Computed values

Calculations on TaCoNi$_2$(100) surface [Amm2, No. 38] (slab: large) with RPBE yield an adsorption energy of N by RPBE of -0.91 eV, an adsorption energy of NH by RPBE of -0.95 eV and an adsorption energy of N less that of NH by RPBE of 0.04 eV. Calculations on La$_4$GaTe$_3$(100) surface [Pm$\bar{3}$m, No. 221] with RPBE yield an adsorption energy of N by RPBE of -0.72 eV. Calculations on Y$_5$SiTe$_4$(31$\bar{2}$) surface [C2/m, No. 12] with RPBE yield an adsorption energy of N by RPBE of -0.88 eV. Calculations on RuB2-type OsB$_2$(110) surface with RPBE yield an adsorption energy of N by RPBE of 0.09 eV, an adsorption energy of O by RPBE of -0.24 eV and an adsorption energy of N less that of O by RPBE of 0.32 eV.